Q: What does optB88-vdW//rev-vdW-DF2 give for adsorbed MoHOCl2 on Mo(110) (remark: the same calculation in rev-vdW-DF2 missed its lab check; a pose with a barely broken bond is lower; some starts fell apart, so it may be short-lived)?
A: The ΔE_form (ref. Mo(s), HCl(g), H2O(g), H2(g)) is -4.77 eV.

Q: What does HISS give for fluorine interstitial defect in a-Ga-Zn-O, Ga/Zn = 1/5 (site of a threefold-coordinated fluoride anion at charge -1, F–Zn distances of 2.01, 2.09 and 2.14 Å, Fermi energy at the conduction band edge, with respect to ½F2) (remark: a learned potential made the glass; not checked against measurements; one site in one model)?
A: The defect formation energy E^f[X^q] for q = -1 is -4.01 eV.